Calculated properties

(111) face of bare iridium, ordered monolayer of the alkyne C10H18 (R-C≡CH → RCC* + ½ H2, R = octyl), areal density 3.93 nm⁻², 1-molecule supercell / rev-vdW-DF2 (remark: this kind of calculation missed its lab check) / ML thickness (top atom of uncoated substrate to top atom of film, leaving out H): 9.0 Å
bare tetragonal SrTiO3(001), TiO2-ended, ordered monolayer of the thiol C8H18S (R-SH → RS* + H*, R = octyl, H* on a surface anion), areal density 4.95 nm⁻², 3-molecule supercell / rev-vdW-DF2 (remark: this kind of calculation missed its lab check; protons moved, so the layer isn't quite the equation's product) / ML thickness (top atom of uncoated substrate to top atom of film, leaving out H): 11.3 Å
bare monoclinic ZrO2(-111), ordered monolayer of the amine C10H6F17N (R-NH2 → RNH2*, R = 1H,1H,2H,2H-perfluorodecyl), 2.25 molecules per nm², 1 per cell / rev-vdW-DF2 (remark: this kind of calculation missed its lab check) / ML thickness (top atom of uncoated substrate to top atom of film, leaving out H): 8.9 Å